With LAK on r2SCAN geometries, we obtain for a Zn atom (bonded to 4 O; to 3 O without the defect; 3.58 Å from the defect) at interstitial H (charge -1; as H on metal; nearest metals In at 1.8 Å, In at 1.9 Å, Zn at 3.1 Å, In at 3.3 Å and Ga at 3.3 Å) in amorphous In-Ga-Zn oxide (In:Ga:Zn = 4:1:1) (remark: such values missed their lab check; a learned potential made the glass; usually not the lowest form at this charge) a ⁶⁷Zn quadrupole coupling constant (C_Q) of -17.6 MHz.